First-principles data

At the optB88-vdW level, AuCoO2 (R-3m) (remark: doubtful: the gap is so narrow that the bands may be crossed or inverted) shows a computed lowest direct band-gap energy E_dir of 0.524 eV.